Simulation summary

Calculations on a fluorine dopant on an oxygen site in scheelite LuNbO4 (in the growth limit that most favours this defect) with r2SCAN with HSE06 band edges yield a ΔH_f (E_F = E_VBM + E_g/2) of -0.42 eV.
Calculations on a vacant zinc site in orthorhombic Dy2S4Zn (Pnma, #62) (in the growth limit that most favours this defect) with r2SCAN with HSE06 band edges yield a formation energy at the VBM for charge state +4 of 0.55 eV, a formation energy at the VBM for charge state +3 of 0.70 eV, a formation energy at the VBM for charge state +2 of 0.89 eV, a formation energy at the VBM for charge state +1 of 1.84 eV, a formation energy at the VBM for charge state 0 of 2.41 eV and a formation energy at the VBM for charge state -1 of 2.98 eV.